How well do first-principles methods describe Cs2TiF6 (Fm-3m)?

Lattice constant a
- calculated, DFT-r2SCAN: 9.034 Å
- calculated, DFT-HSE06: 9.156 Å
- experiment: 8.96 Å (cubic, X-ray diffraction)